{"formula": "monoclinic Br₂ILa", "sg": "No. 11", "xc": "r2SCAN", "r2SCAN high-frequency relative permittivity": 4.60}
{"formula": "LuSI", "sg": "Pmmn", "xc": "a calculation of effective masses (r²SCAN on HSE06+D3's structure, without spin-orbit coupling)", "hole effective mass in the lightest direction [mₑ]": 0.70, "hole effective mass in the heaviest direction [mₑ]": 0.98, "vertical energy spacing from the valence band edge to the next band below [eV]": 0.36, "minimum interband spacing to the next-higher band over near-edge electron states [eV]": 0.38, "smallest energy separation to the next band among states near the valence band maximum [eV]": 0.02}